Compound  Space group  Case  Theory  Remark  Result  lab value
SnGe5N8  Pm  +1.2% biaxial strain in the (001) plane  DFT (PBEsol)  -  theoretical minimum direct band gap 1.483 eV  -
HfZrTi2S8  P3m1  -  HSEsol  doubtful: the step to a band edge, which was taken from another method's bands, may not hold here  theoretical minimum direct band gap 0.998 eV  -
Ba2YAg3O6  P4/mmm  -  DFT (PBEsol)  -  theoretical band-gap energy 0.0 eV  -
Sr2BiTaO6  Pmm2  keeping the Ca2BiTaO6 lattice  r2SCAN+rVV10  -  conduction-band effective mass 2.53 mₑ  -
HfSSe  P3m1  -  DFT-LDA  without LO-TO splitting  top zone-centre optical mode 305 cm-1  -
Li2ZnSnS4  I-42m  -  r2SCAN meta-GGA  -  volume per atom 21 A^3/atom  -
Mo3Fe3Al2C2  P-4m2  pressure: 4 GPa  DFT (PBE)  -  volume change -1.814 %  -
CdNi2O4  I41/amd  -  r2SCAN meta-GGA  -  magnetization M 0.3 μ_B/atom  -
Si  -  pressure: 3 GPa  HSE06 hybrid DFT  -  theoretical band-gap energy 1.2 eV  Si (diamond, Fd-3m) at ambient pressure: band gap = 1.14 eV
HfReS2Se2  P3m1  -  rev-vdW-DF2  -  DOS within ~0.2 eV of E_F 0.541 states/eV per atom  -
Ti3MoSi8  Amm2  -  SCAN  -  DOS within ~0.4 eV of E_F 0.374 states/eV per atom  -
δ′-NbN  P63/mmc  -  AM05  -  DOS within ~0.2 eV of E_F 0.300 states/eV per atom; mean carrier speed at the Fermi energy 4.336 10⁵ m/s; ΔE relative to the B1 phase -22.67 meV per atom  -
Li2IrO3  C2/m  +3% [001] uniaxial strain  SevenNet-0 (machine-learned potential)  -  energy relative to the unstrained structure 1.631 meV per atom; longitudinal stress in uniaxial tension (+) or compression (−) 1.324 GPa  -
TaNbO5  Pm  -2.25% uniaxial strain along [100]  MACE-MPA-0 (machine-learned potential)  -  volume per atom 14 A^3/atom  -
TiNbCGe  R3m  -  PET-MAD-S 1.6 (machine-learned potential)  -  compression modulus 145 GPa  -
Sc4AlGaN6  C2/m  -  DFT (PBE)  -  transverse wave speed c_T in a polycrystalline solid 5.190 km/s; θ_D from the mean sound velocity 778.5 K  -
ZrTiH2  Pmmm  +2% [010] uniaxial strain  DFT (PBEsol)  -  unit-cell edge length a 3.020 Å; unit-cell edge length b 3.161 Å; lattice constant c 4.714 Å; ρ 5.207 g/cc; average nearest-neighbor distance 1.907 Å; min. Zr–1NN distance 2.016 Å  -
ScAl3O6  R3  ε_biax = -1.5% in the (0001) plane  MACE-MPA-0 (machine-learned potential)  -  volume per atom 9 A^3/atom  -
Sr2RuNbO6  I4/m  -4.5% biaxial strain in the (001) plane  DFT (PBEsol)  -  magnetization M 0.1 μ_B/atom  -
Bi2Se  P-3m1  +3% biaxial (10-10) strain at constant perpendicular cell length  DFT (PBE)  doubtful  DOS within ~0.4 eV of E_F 0.495 states/eV per atom; energy relative to the unstrained structure 12.02 meV per atom  -
YSc3AlInN6  Pmm2  +1.6% [100] uniaxial strain  DFT (PBEsol)  -  unit-cell edge length a 3.245 Å; unit-cell edge length b 4.553 Å; lattice constant c 9.510 Å; ρ 5.314 g/cc; average nearest-neighbor distance 2.235 Å; min. N–1NN distance 2.158 Å  -
YGa2AlN4  Pm  -  HSE06@PBE  -  theoretical band-gap energy 2.5 eV  -
LaScAl2O6  P4/mmm  keeping the LaYAl2O6 lattice  DFT-LDA  -  conduction-band effective mass 0.75 mₑ  -
Cu2ScGaO4  P-3m1  -  PBE+U  -  conduction-band effective mass 0.41 mₑ  -